Calculations on the bond-breaking step CH<sub>3</sub>C(CH)CH<sub>3</sub>* → CH<sub>3</sub>CCH<sub>3</sub>* + CH* on the Mo/Si-terminated (110) slab of tetragonal MoSi<sub>2</sub> with rev-vdW-DF2 (remark: this method missed its lab check; the barrier may be too low, as DFT didn't follow the whole path) yield a transition-state energy relative to the adsorbed reactant of 0.66 eV.
Calculations on the reaction Ti(N(CH3)2)2Cl2* → Ti(CH3NCH2)(N(CH3)2)Cl2* + H* on Si-terminated C54-TiSi2(111) precovered with 7.3 CH3 per nm² (1.36 nm² surface supercell) with RPBE//rev-vdW-DF2 (remark: the surface itself rearranges; the layer rearranges into a lower form than its reference; an adsorbed state may be short-lived; the layer has a lower arrangement that the search missed; counts from the reactant's rearranged layer; may include a further rebuilding of the surface; the reactant is unbound in this method, so this means little) yield a transition-state energy relative to the adsorbed reactant of 2.17 eV.
With rev-vdW-DF2, we obtain for CH<sub>3</sub>CH(CH<sub>3</sub>)OH(ad) → CH<sub>3</sub>C(CH<sub>3</sub>)OH(ad) + H(ad) on EtCp/Rh(111) (EtCp precoverage 1.9 × 10¹⁴ cm⁻²) (1.57 nm² surface supercell) (remark: this method missed its lab check on clean surfaces' barriers) a transition-state energy relative to the adsorbed reactant of 0.80 eV.
With optB88-vdW//rev-vdW-DF2, we obtain for the reaction SiIOCH3* → SiOCH3* + I* on Si-terminated HfSi(210) (axes b < c < a) (remark: the same calculation in rev-vdW-DF2 missed its lab check) a transition-state energy relative to the adsorbed reactant of 0.06 eV.
Calculations on the reaction Co(iPr-amd)2* → Co(CH3CH(CH3)NC(CH3)NC(CH3)CH3)(iPr-amd)* + H* on Co/Si-terminated CoSi(100) precovered with 2.6 CH3 per nm² (1.56 nm² cell, iPr-amd: N,N'-diisopropylacetamidinate) with RPBE//rev-vdW-DF2 (remark: a bond is so stretched that an adsorbate may be little more than its pieces; the barrier may be far too high, as the path may not begin at the reactant's lowest pose; may be bound too weakly, as this method favours another spin; the reactant is unbound in this method, so this means little) yield a transition-state energy relative to the adsorbed reactant of 0.72 eV.
With r²SCAN+rVV10//rev-vdW-DF2, we obtain for the reaction Al(CH3)* → Al* + CH3* on Al/Ir-terminated IrAl(110) precovered with 9.8 Al per nm² (1.02 nm² surface supercell) (remark: the same calculation in rev-vdW-DF2 missed its lab check on clean surfaces' barriers; an adsorbed state may be short-lived; the search may have missed a lower arrangement of the layer) a transition-state energy relative to the adsorbed reactant of 0.38 eV.
Calculations on MoBr_ads → Mo_ads + Br_ads on the (111) surface of molybdenum with RPBE//rev-vdW-DF2 (remark: only an estimate, as no saddle converged) yield a transition-state energy relative to the adsorbed reactant of 0.42 eV.
Calculations on N<sub>2</sub>O* dissociation into N<sub>2</sub>* + O* on the Ir(111) surface at an acac coverage of 3.1 nm⁻² (1.61 nm² cell, acac: acetylacetonate) with rev-vdW-DF2 (remark: this method missed its lab check on clean surfaces' barriers; an adsorbed state may be short-lived; the layer has a lower arrangement that the search missed; the search may have missed a lower arrangement of the layer) yield a transition-state energy relative to the adsorbed reactant of 0.03 eV.